When cubic ZrNiCuZn intermetallic (space group F-43m) is calculated with HSE06, the DOS within ~0.2 eV of EF is 0.666 states/eV per atom and the ⟨vF⟩ is 4.124 10⁵ m/s.